{"formula": "TiN (100), bare", "case": "(1,3-cyclohexadiene)(p-cymene)ruthenium adsorbed on a full inhibitor layer of butanethiol (bound by BuSH → C4H9S* + ½ H2; 5.6 per nm²), surface cell area 1.78 nm²", "xc": "r2SCAN+rVV10", "remark": "not checked against measurements; its electronic state is in doubt; the reference layer relaxed to a lower form", "energy of molecular adsorption, with negative values meaning bound [eV]": -0.54}
{"formula": "a-HfO2 (6.7 OH/nm²) bearing O-Co(C5H5)* formed by O-H* + Cp2Co → O-Co(C5H5)* + CpH", "case": "H2 adsorbed, surface cell area 1.19 nm²", "xc": "HSE06-D3(BJ)//r2SCAN+rVV10", "remark": "not checked against measurements; one patch of a glass that a learned potential made; the precursor's own reaction is doubtful; the reference surface relaxed to a lower form", "energy of molecular adsorption, with negative values meaning bound [eV]": -0.10}
{"formula": "tungsten (110) surface with an ordered (2×1) oxygen adlayer in three-fold hollows at half-monolayer coverage", "case": "bis(ethylcyclopentadienyl)ruthenium adsorbed on a full inhibitor layer of aniline (bound by aniline → C6H6N* + ½ H2; 3.5 per nm²), surface cell area 1.70 nm²", "xc": "optB88-vdW//r2SCAN+rVV10", "remark": "not checked against measurements", "energy of molecular adsorption, with negative values meaning bound [eV]": -0.66}
{"formula": "Cu (111), bare", "case": "tricarbonyl(trimethylenemethane)ruthenium adsorbed on a full inhibitor layer of isopropanol (bound by iPrOH → C3H7O* + ½ H2; 3.4 per nm²), surface cell area 1.48 nm²", "xc": "r2SCAN+rVV10", "remark": "not checked against measurements", "energy of molecular adsorption, with negative values meaning bound [eV]": -0.50}